Computed values

film of Td-TaIrTe₄ (001) on orthorhombic LaRh (010) / r2SCAN+rVV10 / work of separation 1.13 J/m² / shortest distance across 2.67 Å / contact potential 1.77 eV
orthorhombic BaTiO₃ (100) contacted by hexagonal AuSn (101̄0) / r2SCAN+rVV10 with HSE06 band edges (remark: this method failed a lab check: a barrier's change between two metals on one substrate) / electron barrier 0.20 eV / hole barrier 3.31 eV
P63/mmc Ti2AlN(0001) on R-3m Bi2Te3(0001) / r2SCAN+rVV10 (remark: this method failed a lab check: work of separation) / work of separation 2.26 J/m²
TiO₂ (101) (rutile structure) with a Ta (110) overlayer / r2SCAN+rVV10 / spacing 1.43 Å